First-principles data

isolated Ta adatom on Ti(0001) under 1.5% biaxial compressive strain | DFT (PBEsol) (remark: the program warned about an electronic state; functionals disagree on its spin) | nearest-neighbor Ti distance at the saddle point of the minimum-barrier hop: 2.33 angstrom | elevation above the unadsorbed surface's outermost atom at the activated state of the easiest hop: 1.71 angstrom | absolute Hirshfeld spin moment of the adatom at the saddle point of the easiest hop: 0.47 Bohr magnetons